| Crystal | Symmetry | System | Method | Remark | Result |
|---|---|---|---|---|---|
| reaction N2* → 2 N* on Al-terminated θ-CuAl2(001) | - | - | rev-vdW-DF2 | not checked against measurements; the surface itself rearranges | reaction energy (each species adsorbed separately) -2.56 eV |
| fluorinated monoclinic HfO2(-111), with 18.3 F per nm² | - | etch step *HfF5 + *O + HF(g) + HF(g) → *HfF5-F + *O-H + HF(g) (HF splitting its H-F bond over HfF5 and O, with a second HF as the proton's relay), 1.31 nm² cell | r²SCAN+rVV10 | not checked against measurements; other bonds change too; the barrier may be largely the molecule's release from another site; the surface is metastable, as it has a lower form | activation barrier (from the adsorbed state) 1.27 eV; transition-state energy (relative to the separated reactants) -0.37 eV; overall barrier (largest rise from any state to a later one, desorption included) 1.71 eV |
| CoSi2 | Fm-3m | fluorite-type structure, in tension along [110], other stresses relaxed | r²SCAN | - | strain energy (at 1% tensile strain) 0.8 meV/atom; strain energy (at 2.5% tensile strain) 5.4 meV/atom; strain energy (at 5% tensile strain) 22.4 meV/atom; strain energy (at 7.5% tensile strain) 50.7 meV/atom; strain energy (at 10% tensile strain) 89.0 meV/atom; strain energy (at 12.5% tensile strain) 135.4 meV/atom |
| h-BN | P63/mmc | C at the N position (C_N), at the measured lattice, charge 0, spin 1/2, about D3h symmetry, nucleus: B with 3 N at 1.45 Å, 3.32 Å from the atom with the most spin, mean of 2 alike | DD-PBE0 on HSE06 geometries | - | isotropic ¹¹B hyperfine coupling a 0.30 MHz; axial ¹¹B hyperfine coupling b (A∥ = a + 2b) 0.58 MHz; quadrupole coupling eQVzz/h of ¹¹B 3.74 MHz; net spin on the atom (in its Voronoi cell) 0.004 electrons |
| hydrolytic ring opening of the silicon nitride model cluster Si(NH2)2NH(SiH2NH)2 at the Si–N bond of Si(NH2)2-NH with H3PO4 assistance in aqueous solution | - | associative pathway, 3 additional explicit waters, etchant concentration 1 mol/L | PBE0-D3(BJ)/SMD//B3LYP-D4 | this method missed its lab check; in ωB97M-V/SMD it lies below a neighboring minimum, so is no barrier from that side | Gibbs energy of the second transition state relative to the separated reactants (2 H transfers, 25 °C) -4.4 kJ/mol |
| a free-standing (001) film of 6 cation layers cut from polar orthorhombic (Pca21) ZrO2 | - | polar axis c, 1×2 cell, with 2 × (OH⁻ added on the positive face and H⁺ added on the negative face), doped with 2 N for O and 1 O vacancy per 53 Å² cell, dopants in the outermost cation layer at the polarization's positive face | r²SCAN+rVV10 | not checked against measurements; includes a lasting rearrangement of the host; sensitive to the arrangement of H; the k-mesh can miss a band edge | ionisation energy (polarization's positive face) 6.89 eV; ionisation energy (polarization's negative face) 5.37 eV; electron affinity (polarization's positive face) 3.28 eV; electron affinity (polarization's negative face) 1.76 eV; computed band gap (counting any surface states) 3.6 eV |
| aqueous cleavage of the Ti-N bond of Ti(OOH)(OH)2-NHTi(OH)3 (a cluster model of titanium nitride in peroxide) by H2O2 (keeping its O-O bond) | - | 1 M etchant, 3 more waters treated explicitly, bond from the metal to the incoming group forms first | PBE0-D3(BJ)/SMD//B3LYP-D4 | this method missed its lab check; the metal has fewer neighbors than in many solids, so may react far more easily than its film; the metal may hold too few waters; ωB97M-V's barriers on metals are below measured ones; forms with a further bridge, which can be much lower, were left out | Gibbs energy barrier at 25 °C (largest rise from the reactants or any minimum reached first) 63.9 kJ/mol; log10 of the Eyring rate per bond in s⁻¹ (25 °C, 1 mol/L of etchant) 1.6 |
| a shorted capacitor of wurtzite AlN (0001) between V(110) electrodes | - | 8 cation planes thick, bcc V strained to fit the film, abrupt single-domain model, planes counted from the interface that the polarization points away from | r²SCAN+rVV10 | not checked against measurements | mean cation Bader charge in cation plane 7 2.40 e; mean cation Bader charge in cation plane 8 1.89 e |
| W(110) (clean surface) | - | ordered monolayer of the amine C10H6F17N (R-NH2 → RNH2*, R = 1H,1H,2H,2H-perfluorodecyl), molecular coverage 2.36 nm⁻², 1 per periodic cell | rev-vdW-DF2 | not checked against measurements | reaction energy per molecule (from the uncoated surface and the gas, negative if favourable) -1.92 eV; reaction energy per area (from the uncoated surface and the gas, negative if favourable) -4.5 eV/nm²; work function of the uncoated surface 5.07 eV |
| gas-phase EI fragmentation AlFBr2 + e⁻ → [AlFBr]⁺ + Br + 2e⁻ | - | - | r²SCAN-D4//ωB97X-D3(BJ) | not checked against measurements | thermochemical threshold energy at 0 K 12.35 eV |
| reaction C2H4* → 2 CH2* on Al-terminated γ-TiAl(110) | - | - | RPBE//rev-vdW-DF2 | the reactant is unbound in this method, so this means little | activation barrier from the adsorbed reactant 0.88 eV |
| amorphous In-Ga mixed oxide with a molar In-to-Ga ratio of 1:5 | - | O atom (bonded to 3 Ga; 2.91 Å from the defect) at interstitial H (charge -1; as a hydroxyl; nearest metals Ga at 2.4 Å, Ga at 2.7 Å, In at 2.7 Å, Ga at 2.9 Å and Ga at 3.6 Å) | LAK on r²SCAN geometries | such values missed their lab check; a learned potential made the glass; metals trap two of the electrons, and in HSE06 such forms are almost never as stable as charge +1; includes a lasting rearrangement of the glass | quadrupole coupling C_Q of ¹⁷O 4.24 MHz |
| B at the Σ9 (221)[1-10] symmetric tilt boundary in face-centred cubic Cu | - | boundary loaded with 1.3 solute atoms per nm² | PBEsol | the same calculation in r2SCAN missed its lab check | segregation energy from its most stable site in bulk Cu (negative if bound) (most stable site) -1.43 eV |
| a-SiC:H with 42 at.% H (modeled as Si40C44H60) | - | reaction Si-CH3 + HF → Si-F + CH4 of one molecule with one Si-CH3 bond, at one 1.89 Å bond picked for a low product, with the attacked Si bonded to 4 C, and the leaving C to 3 H and 1 Si at angles of 104°, 109° and 122° to the bond, in the product | r²SCAN+rVV10 | the glass is a bond-switching model | distance from the attacked Si to the molecule's F 1.63 Å |
| gaseous HfH3⁻ | - | anion of: hafnium trihydride | ωB97M-V//ωB97X-D3(BJ) | a ground state's spin is unsure | ground-state spin multiplicity 1 |
| gaseous ZrCl(NMe2) | - | name: chloro(dimethylamido)zirconium | ωB97M-V//ωB97X-D3(BJ) | - | Zr 5s share of the extra electron's orbital in the relaxed anion 62 %; Zr 4d share of the extra electron's orbital in the relaxed anion 29 %; share of the extra electron's orbital in the relaxed anion that lies outside the free atoms' occupied shells 7 %; root-mean-square radius of the extra electron's orbital in the relaxed anion 2.5 Å |
| amorphous Ga-Zn mixed oxide with a molar Ga-to-Zn ratio of 1:2 | - | Zn atom (neighbours O at 1.94, 1.95, 1.98 and 2.04 Å; nearest metal Zn at 2.76 Å; 2.41 Å from the defect) at interstitial H (charge 0; as H on metal; nearest metals Zn at 1.8 Å, Zn at 2.3 Å, Zn at 2.4 Å, Ga at 2.7 Å and Ga at 2.8 Å) | r²SCAN | a learned potential made the glass; the structure isn't a minimum in HSE06; the isotropic part lacks core polarization; this form is never the stable one in HSE06 | isotropic ⁶⁷Zn hyperfine coupling -10.2 MHz; principal ⁶⁷Zn hyperfine value (smallest in size) -8.4 MHz; principal ⁶⁷Zn hyperfine value (middle in size) -10.9 MHz; principal ⁶⁷Zn hyperfine value (largest in size) -11.4 MHz |
| bare Ru(0001) | - | C atom (bonded to H, 2 C and Ru; one of 5 alike) of intact adsorbed (benzene)(1,3-cyclohexadiene)ruthenium, coverage 0.99 per nm² | r²SCAN ΔSCF on r²SCAN+rVV10 geometries | its lab check passed, but had no case like this; partly dissociated, with a bond stretched by over 18%; at best metastable, as a reacted form is lower | core-level C 1s binding energy (from the Fermi level, calibrated to one measured line) 284.12 eV |
| diamond cubic Si | Fd-3m | B–Zn defect pair (B_Si–Zn_Si), total magnetic moment 0 μB for q = -1 and 1 μB for q = -2 | r²SCAN | the pair isn't bound at some charges | mass-weighted displacement ΔQ between the charge states (-1/-2) 3.28 amu^½ Å; largest displacement of an atom between the charge states (-1/-2) 0.37 Å |
| interstitial hydrogen beneath the stepped Ir(211) surface | - | most favorable subsurface site in the 2.15–4.3 Å depth range for the most weakly adsorbed atom at a coverage of 9.6 H atoms per nm² (7 per supercell), the rest left on the surface | BEEF-vdW on rescaled rev-vdW-DF2 geometries | the same calculation in rev-vdW-DF2 missed its lab check on pure metals | energy relative to H on the surface 1.40 eV |
| Si2ON2 | Cmc21 | interstitial F | r²SCAN with HSE06 band edges | a lower state may be missing; such peaks were too low in GaN | emission peak if radiative (electron capture at charge 0) 3.21 eV |
| β-Si3N4(0001) surface with 6.0 NH2 and 6.0 NH groups per nm² | - | surface Si atom (bonded to 3 N, and to F of the adsorbate; 1.5 Å below the adsorbate-free surface's top heavy atom) beside reacted F2 (split into FH2N (with NH2 from the slab, with no bond to the surface) and F (on Si)), surface coverage 0.67 nm⁻² | r²SCAN+rVV10 | other products may be lower | shortest bond length Si-N 1.70 Å; longest bond length Si-N 1.72 Å; bond length Si-F (to the adsorbate) 1.61 Å |
| an isolated pair of neutral Si and Cd atoms | - | lowest electronic state found, relative to the separate atoms | scalar-relativistic MP2 | not checked against measurements | interaction energy (1.8 Å apart) 3.050 eV; interaction energy (2 Å apart) 0.693 eV; interaction energy (2.2 Å apart) -0.285 eV; interaction energy (2.4 Å apart) -0.584 eV |
| adsorbed CF4 on clean MgO(100) | - | associative (non-dissociative) adsorption at 0.71 nm⁻² | RPBE-D3//r²SCAN+rVV10 | not checked against measurements | adsorption energy (negative if bound) -0.14 eV |
| F-loss channel forming WHF2⁻ in DEA to gaseous WHF3 | - | - | r²SCAN-D4//ωB97X-D3(BJ) | not checked against measurements; a ground state's spin is unsure | thermochemical threshold energy at 0 K 4.63 eV |
| Ga2O3 (amorphous) | - | Ga atom (neighbours O at 1.83, 1.86, 1.88 and 1.95 Å; nearest metal Ga at 3.00 Å; 1.92 Å from the defect) at an O vacancy (charge +2; the missing O was bonded to 4 Ga; nearest metals Ga at 1.9 Å, Ga at 2.1 Å, Ga at 2.4 Å, Ga at 2.6 Å and Ga at 3.1 Å) | LAK on r²SCAN geometries | such values missed their lab check; a learned potential made the glass | quadrupole coupling C_Q of ⁷¹Ga -25.3 MHz; field-gradient asymmetry η 0.68 |
| α-cristobalite SiO2(101) with 4.9 single silanols per nm² | - | etch step (*O)3SiH + H2O(g) → (*O)2SiH(OH) + *OH (H2O breaking the Si-O back bond), 1.63 nm² cell | transition-state theory on ωB97M-V//r²SCAN+rVV10 with a CCSD(T) cluster correction | r2SCAN+rVV10 missed its lab check on barriers | log10 of the rate of crossing the barrier in s⁻¹ (from the gas at 1 Torr, per free site, 25 °C) -20.9; log10 of the rate of crossing the barrier in s⁻¹ (from the gas at 1 Torr, per free site, 250 °C) -11.1; log10 of the rate of crossing the barrier in s⁻¹ (from the gas at 1 Torr, per free site, 600 °C) -5.7; log10 of the rate constant of crossing the barrier in s⁻¹ (from the adsorbed state, 25 °C) -20.1; log10 of the rate constant of crossing the barrier in s⁻¹ (from the adsorbed state, 250 °C) -6.3; log10 of the rate constant of crossing the barrier in s⁻¹ (from the adsorbed state, 600 °C) 1.0 |
| BMe3 adsorbed on bare Ge(100), with buckled dimers (p(2×2)) | - | associative (non-dissociative) adsorption at 0.78 nm⁻² | r²SCAN+rVV10 | - | deformation energy of the surface 0.05 eV; deformation energy of the adsorbate 0.38 eV; interaction energy of the deformed adsorbate and surface -0.91 eV; nonlocal dispersion term of the adsorption energy -0.29 eV |
| dipolar dissociation (DD) channel e⁻ + TaH2F → F⁻ + [TaH2]⁺ + e⁻ (gas phase) | - | - | B2GP-PLYP-D3(BJ)//ωB97X-D3(BJ) | not checked against measurements | thermochemical threshold energy at 0 K 10.86 eV |
| 4H-SiC | - | La at the Si position (La_Si), 4H, Si(k) site, q = -1 | r²SCAN | - | displacement of La from the lattice site 0.02 Å |
| CsCl-type RuAl(110) / about 10 Å of melt-quenched TiN / CsCl-type RuAl(110) junction | - | lowest-energy structure of 3 small-cell samples, stack written from bottom to top, close-packed directions parallel | r²SCAN | a learned potential made the glass | mean Bader charge of the interlayer's N atoms -1.69 e; mean Bader charge of the interlayer's Ti atoms 1.72 e |
| amorphous Ga-Zn oxide (Ga:Zn = 1:5) | - | O atom (neighbours Zn at 1.96 Å (which has 4 O), Zn at 1.98 Å (4 O), Zn at 1.98 Å (4 O), Zn at 2.13 Å (4 O); 2.45 Å from the defect) with the most spin in its sphere at interstitial H (charge 0; as H on metal; nearest metals Zn at 1.7 Å, Zn at 1.7 Å, Ga at 2.9 Å, Zn at 3.0 Å and Zn at 3.1 Å) | r²SCAN | a learned potential made the glass; the structure isn't a minimum in HSE06; this form is never the stable one in HSE06 | net s spin on the atom (in its PAW sphere) 0.005 electrons; net p spin on the atom (in its PAW sphere) 0.145 electrons |